Calculated properties

[DD-PBE0 on HSE06 geometries] aluminum nitride AlN, Al-site W (WAl), charge +2, spin 1/2, about Cs symmetry: summed spin population Σρ(Al) = 0.08 electrons, summed spin population Σρ(N) = 0.21 electrons, summed spin population Σρ(W) = 0.71 electrons
[PBEsol on HSE06 geometries] α-Al2O3 [R-3c], Ga on Al's site next to a vacancy of Al, charge 0, spin 3/2, about C1 symmetry (remark: a state with opposed spins is lower; the ground state is unsure): summed spin population Σρ(Al) = -0.01 electrons, summed spin population Σρ(Ga) = 0.00 electrons, summed spin population Σρ(O) = 3.01 electrons